Computed values

We ran SOGGA11-X on ZnTe (zinc telluride) (P6₄22) and found that its calculated smallest direct gap is 2.864 eV. Experiment gives ZnTe (F-43m) a band gap of 2.26 eV (298 K).